Co4PdIn5 (space group P4/mmm) by DFT-r2SCAN -> Pd 4d PDOS per atom integrated over occupied states 9.4, E_F-referenced center of mass of the occupied Pd 4d partial DOS -3.47 eV, Co 3d PDOS per atom integrated over occupied states 8.0, E_F-referenced center of mass of the occupied Co 3d partial DOS -1.89 eV, In 5s PDOS per atom integrated over occupied states 1.0, E_F-referenced center of mass of the occupied In 5s partial DOS -6.76 eV
cubic TcRb₂I₆ (space group Fm3̄m) by r²SCAN+rVV10 -> Tc–I nearest-neighbor distance 2.74 Å, Rb–I nearest-neighbor distance 3.98 Å